Calculated properties

formula & space group & functional & density of states at the Fermi level [per eV per atom] \\
\hline
monoclinic SnIn$_{4}$Mg$_{3}$ & C2/m & DFT (r2SCAN) & 0.44 \\
LaIrIn5 & P4/mmm & DFT (r2SCAN) & 0.33 \\
BaCaMg2 & P4/mmm & DFT (r2SCAN) & 0.77 \\
hexagonal Au$_{2}$U & P6/mmm & DFT (r2SCAN) & 0.39 \\
trigonal Cd$_{2}$NaK$_{3}$F$_{9}$ & P$\bar{3}$m1 & DFT (r2SCAN) & 0.20 \\
monoclinic V$_{2}$CoF$_{9}$ & C2 & r2SCAN+U & 0.16 \\
cubic AgNi$_{4}$Y & F$\bar{4}$3m & DFT (r2SCAN) & 0.76 \\
monoclinic Ga$_{3}$Cr$_{4}$Zr$_{2}$N$_{3}$ & C2/c & DFT (r2SCAN) & 0.58 \\
rhombohedral AmCsS$_{2}$ & R$\bar{3}$m & r2SCAN+rVV10 & 0.58 \\
cubic GaFeMnTi & F$\bar{4}$3m & DFT (r2SCAN) & 0.51 \\
ScIr2Ga4 & R-3m & DFT (r2SCAN) & 0.42 \\
monoclinic Cu$_{2}$Pd$_{2}$Ta & C2/m & DFT (r2SCAN) & 0.28 \\
orthorhombic PtRhNiCr & Pmmm & DFT (r2SCAN) & 1.05 \\
tetragonal AuAgIrLa$_{2}$ & P4/nmm & DFT (r2SCAN) & 0.55 \\
monoclinic NpCr$_{2}$Tl$_{3}$Se$_{6}$ & C2/m & r2SCAN+rVV10 & 0.18 \\
tetragonal AlAuNiNb & P4mm & DFT (r2SCAN) & 0.76 \\
La2Ge9 & Pmmn & DFT (r2SCAN) & 0.30 \\
cubic ReTmBa$_{2}$O$_{6}$ & Fm$\bar{3}$m & DFT (r2SCAN) & 0.40 \\
orthorhombic Zn$_{6}$CuPd$_{5}$ & Cmmm & DFT (r2SCAN) & 0.23 \\
monoclinic RhCa$_{3}$C$_{4}$ & C2/m & DFT (r2SCAN) & 0.27 \\
tetragonal Sn$_{2}$Rh$_{2}$Mg & P4/mbm & DFT (r2SCAN) & 0.23 \\
tetragonal GaRhNiLaSb & P4/nmm & DFT (r2SCAN) & 0.54 \\
monoclinic InNiLa$_{4}$ & C2/c & DFT (r2SCAN) & 0.81 \\
hexagonal CaRaAs$_{2}$ & P$\bar{6}$m2 & r2SCAN+rVV10 & 0.016 \\